Compound	Method	Work of separation without relaxation [J m-2]	Vertical distance between the monolayer and the surface [Å]	Work function Φ of the contact [eV]	Vacuum level change (sheet-covered minus bare surface) [eV]
monolayer antimonene on TiC(100)	r2SCAN+rVV10	0.574	2.81	4.63	-0.329
single-layer phosphorene supported on Sb(0001)	r2SCAN+rVV10	0.310	3.36	4.31	0.220